Computed values

Crystal & Space group & Theory & Energy above competing phases [meV/atom] \\
\hline
CeThO4 & P-3m1 & r2SCAN+rVV10 & 70 \\